Calculated properties

Q: What does MACE-MPA-0 (machine-learned potential) give for AuAsTe4 (#12)?
A: The frequency of the lowest Γ-point optical mode (negative values denote imaginary frequencies) is -27.94 cm^-1.